At the rev-vdW-DF2 on r²SCAN+rVV10 geometries level, one Na atom on free-standing monolayer 1H-MoSe2 with a vacancy of one Mo and all its six Se neighbours (remark: the same calculation in r2SCAN+rVV10 missed its lab check; the empty opening is metastable) shows a −ΔE$_{ads}$ at the most stable site, relative to the free atom of 2.98 eV, an E$_{TS}$ (through-sheet penetration, free atom = 0) of -2.63 eV, an energy change from an adatom on the pristine sheet to the most stable site of -2.11 eV and an energy at the top of the pass-through path measured from the adatom state on the pristine monolayer of -1.76 eV.
According to RPBE on rescaled r²SCAN geometries, the Al-S pair (Al on Mo's site and S on Mo's site) in Mo [Im-3m] (108-site supercell, 5.11 Å apart, on lattice sites 5.23 Å apart, sharing no host neighbours) (remark: the same calculation in r2SCAN missed its lab check on indium's pairs in Cu and Ag; may not be converged with the k-mesh) has a binding energy (positive for attraction) of 0.025 eV.
According to RPBE on rescaled r²SCAN geometries, the F-O pair (both atoms off-center substitutionals on Ir sites) in cubic Ir [Fm-3m, cubic] (supercell with 108 lattice sites) (remark: the same calculation in r2SCAN missed its lab check on indium's pairs in Cu and Ag; may include binding to the vacancies beside the guests; the two sharing one site, which wasn't tried, may be lower; the interaction reaches far, so further shells and periodic images may matter) has a binding energy of the lowest-energy configuration found (positive = attractive) of 1.380 eV.
At the RPBE on rescaled r²SCAN geometries level, the Rh-F pair (Rh on Cu's site and F on Cu's site) in Cu [Fm-3m] (108-site supercell) (remark: the same calculation in r2SCAN missed its lab check on indium's pairs in Cu and Ag) shows a binding energy of the lowest-energy configuration found (positive = attractive) of 0.007 eV.
At the RPBE on rescaled r²SCAN geometries level, the Si–Si solute pair (both atoms on Ru lattice sites) in hexagonal Ru [P6$_3$/mmc, hexagonal] (separated by 2.84 Å, their lattice sites by 2.65 Å, 4 host atoms adjacent to both, 96-site supercell) (remark: the same calculation in r2SCAN missed its lab check on indium's pairs in Cu and Ag; the interaction reaches far, so further shells and periodic images may matter; may not be converged with the k-mesh) shows a binding energy (positive for attraction) of -0.003 eV.
According to r²SCAN+rVV10, one P atom on isolated single-layer h-BN with a tetravacancy (N + 3 nearest neighbours) whose 6 rim atoms are O-substituted (remark: barely checked against measurements) has an energy required to remove the atom from its most stable site to the free-atom state of 0.17 eV and a lowest-energy-site energy relative to adsorption on the pristine layer of -0.04 eV.
According to r2SCAN, the Mn_Cu + F_i defect complex in tetragonal CuAl$_2$ [I4/mcm, tetragonal] (θ-type cell of 96 sites, r = 4.59 Å, zero common host neighbours, 2 Al around F) (remark: not checked against measurements; the functionals find different magnetic states) has a binding energy (positive for attraction) of -0.009 eV.
According to RPBE on r²SCAN+rVV10 geometries, one Zr adatom on free-standing monolayer h-BN with a four-atom hole (one N and its three neighbours) whose 6 rim atoms each carry one H (remark: the same calculation in r2SCAN+rVV10 missed its lab check) has a −ΔE$_{ads}$ at the most stable site, relative to the free atom of 0.56 eV, an E$_{TS}$ (through-sheet penetration, free atom = 0) of 0.57 eV, an energy change from an adatom on the pristine sheet to the most stable site of -0.10 eV and an energy at the top of the pass-through path measured from the adatom state on the pristine monolayer of 1.03 eV.
At the r²SCAN+rVV10 level, one Re atom on substrate-free monolayer 1H-WS$_2$ with an isolated O_S point defect in the top S sublayer (remark: this method missed its lab check; a lower state that displaces an atom of the sheet isn't counted) shows a −ΔE$_{ads}$ at the most stable site, relative to the free atom of 2.48 eV, an energy change on moving one Re atom from the bulk to its most stable site of 5.47 eV and an energy change from an adatom on the pristine sheet to the most stable site of -1.34 eV.
At the rev-vdW-DF2 on r²SCAN+rVV10 geometries level, single Nb atom on free-standing ML 1T-SnS$_2$ with a top-bottom S vacancy pair at the shortest possible separation (remark: the same calculation in r2SCAN+rVV10 missed its lab check; a lower state that displaces an atom of the sheet isn't counted) shows a −ΔE$_{ads}$ at the most stable site, relative to the free atom of 7.15 eV and an energy change from an adatom on the pristine sheet to the most stable site of -1.02 eV.
At the r2SCAN level, the Al–Al solute pair (both atoms on Si lattice sites) in orthorhombic NiSi [Pnma, orthorhombic] (MnP prototype, 96-site cell, d$_{pair}$ = 3.85 Å, d$_{sites}$ = 3.80 Å, 2 host atoms neighboring both defects) (remark: not checked against measurements) shows a binding energy (positive for attraction) of -0.042 eV.
At the PBEsol on rescaled r²SCAN geometries level, the defect pair of copper and off-center sulfur, each replacing one aluminum atom, in cubic Al [Fm-3m, cubic] (108-site supercell, pair separation 5.08 Å, lattice-site separation 4.88 Å, no common host neighbors, S coordinated by 3 Al) (remark: the same calculation in r2SCAN missed its lab check on indium's pairs in Cu and Ag; may include binding to the vacancy beside S; may not be converged with the k-mesh) shows a binding energy (positive for attraction) of 0.023 eV.
According to RPBE on r²SCAN+rVV10 geometries, one Ta adatom on freestanding perfect 1H-WSe$_2$ monolayer with the in-plane lattice expanded by 6% biaxially (remark: the same calculation in r2SCAN+rVV10 missed its lab check) has a −ΔE$_{ads}$ at the most stable site, relative to the free atom of 5.69 eV and an E$_{TS}$ (through-sheet penetration, free atom = 0) of -1.39 eV.
At the HSE06+rVV10 on r²SCAN+rVV10 geometries level, one Zn atom on substrate-free monolayer 1H-MoSe$_2$ with an isolated O_Se point defect in the top Se sublayer (remark: the same calculation in r2SCAN+rVV10 missed its lab check) shows a −ΔE$_{ads}$ at the most stable site, relative to the free atom of 0.44 eV, an E$_{TS}$ (through-sheet penetration, free atom = 0) of 2.83 eV, an energy change from an adatom on the pristine sheet to the most stable site of -0.21 eV and an energy at the top of the pass-through path measured from the adatom state on the pristine monolayer of 3.06 eV.
At the rev-vdW-DF2 on r²SCAN+rVV10 geometries level, single Nb atom on free-standing ML 1T-TiS$_2$ with a top-bottom S vacancy pair at the shortest possible separation (remark: the same calculation in r2SCAN+rVV10 missed its lab check; includes a lasting relaxation of the sheet; the empty opening is metastable) shows a −ΔE$_{ads}$ at the most stable site, relative to the free atom of 6.55 eV, an E$_{TS}$ (through-sheet penetration, free atom = 0) of -5.53 eV, an energy change from an adatom on the pristine sheet to the most stable site of -0.20 eV and an energy at the top of the pass-through path measured from the adatom state on the pristine monolayer of 0.81 eV.
According to r²SCAN+rVV10, one Cl atom on free-standing monolayer 1H-WSe2 with two Se vacancies, one in each face and as close as they can be (remark: barely checked against measurements) has an energy required to remove the atom from its most stable site to the free-atom state of 3.26 eV, an energy relative to ½ Cl$_2$, at its deepest site of -1.97 eV and a lowest-energy-site energy relative to adsorption on the pristine layer of -2.30 eV.